Y2GeSiO7 in Cm, no. 8 (uniaxial [001] strain of -0.75%) was studied in vdW-DF-cx, where its CBM effective mass equals 0.48 mₑ.